Calculated properties

Task: estimate the SevenNet-l3i5 (machine-learned potential) result for Ag7 Ir1 (space group Fm$\bar{3}$m).
Answer: longitudinal speed of sound in a polycrystal 3.721 km/s, transverse speed of sound in a polycrystal 1.664 km/s and elastic Debye temperature 214.5 K

Task: estimate the r2SCAN+rVV10 result for Ag2 Co4 Mo1 Ti1 (space group P$\bar{4}$m2).
Answer: density of states within about 0.2 eV of the Fermi level 0.542 states/eV per atom

Q: What does HSE06 give for Au1 Li1 O4 Sr2 (space group P4/mmm) ((001) in-plane biaxial strain of +2%)?
A: The calculated band gap is 2.95 eV.

Q: What does HSE06 give for O2 S1 Sb1 Zr4 (space group P$\bar{6}$m2)?
A: The density of states within about 0.2 eV of the Fermi level is 0.370 states/eV per atom.

Task: estimate the rev-vdW-DF2 result for ordered HfS$_{1.2}$Te$_{0.8}$ (space group P3m1) ((0001) in-plane biaxial strain of +1.5%).
Answer: density of states within about 0.4 eV of the Fermi level 0.266 states/eV per atom, energy relative to the unstrained cell 3.644 meV/atom and mean in-plane stress, positive in tension 1.730 GPa

Task: estimate the LDA result for H8 Si1 (space group I$\bar{4}$m2) (at a pressure of 1 GPa).
Answer: lowest optical phonon at the zone centre (negative if imaginary) 104.9 cm⁻¹

Task: estimate the HSE06 result for Mn1 Sc1 Si1 (space group P4/nmm).
Answer: net magnetic moment 1.01 μB per atom

Q: What does r2SCAN give for Sr3Ag2Zn2As4 (space group P-3m1)?
A: The volume is 24.1 Å³ per atom.

Task: estimate the r2SCAN result for Au2 C1 Co1 Mg1 (space group P4/mmm).
Answer: elastic constant C13 90.42 GPa, elastic constant C33 276.1 GPa, elastic constant C44 32.43 GPa, largest spin moment on one atom 1.508 μB, Poisson's ratio (Hill average) 0.382 and longitudinal speed of sound in a polycrystal 3.979 km/s

Task: estimate the r2SCAN result for Mo4 Sn1 V1 (space group Cmmm) (at a pressure of 1.5 GPa).
Answer: volume 15.9 Å³ per atom

Q: What does PBEsol give for Pb4 S2 Se3 Sn1 (space group R$\bar{3}$m) (remark: without LO-TO splitting)?
A: The highest zone-center phonon frequency is 220 cm⁻¹.

Task: estimate the r2SCAN result for PtCo5Al6 (space group Cmmm) (at 2 GPa).
Answer: lattice constant a 4.046 Å, lattice constant b 12.14 Å, lattice constant c 5.758 Å, density 7.653 g/cm³, mean distance to the nearest neighbour 2.438 Å and shortest distance from Co to its first shell of neighbours 2.420 Å